Calculated properties

| compound | space group | method | atomic volume [A^3/atom] |
|---|---|---|---|
| monoclinic CaAg$_{2}$SiSTe$_{3}$ | Cm, No. 8 | r2SCANh+SOC | 29.5 |
| trigonal BaSr$_{2}$As$_{2}$ | P$\bar{3}$m1, No. 164 | LDA | 33.5 |